DFT results

At the r2SCAN+rVV10//rev-vdW-DF2 level, MoOCl4(a) → MoOCl3(a) + Cl(a) on the Mo(110) surface with a preadsorbed silicon density of 10.7 atoms/nm² (1.12 nm² cell) (remark: the same calculation in rev-vdW-DF2 missed its lab check on clean surfaces' barriers; the clean surface's value is doubtful) shows a coverage-induced shift of the transition-state energy from its clean-surface value, both relative to the gas phase of 3.66 eV.

According to r2SCAN+rVV10//rev-vdW-DF2, the reaction Ru(chd)(CO)3* + O* → Ru(CO)3* + cyclo[CH(O)CH2CH2CHCHCH]* on Ru(0001) precovered with 5.0 O per nm² (1.59 nm² cell, chd: 1,3-cyclohexadiene) (remark: the same calculation in rev-vdW-DF2 missed its lab check on clean surfaces' barriers; the layer rearranges into a higher form than its reference, and a lower one may exist; only an estimate, as no saddle converged; the clean surface's cell may differ in width; the clean surface's value is doubtful) has a coverage-induced shift of the transition-state energy from its clean-surface value, both relative to the gas phase of 1.45 eV.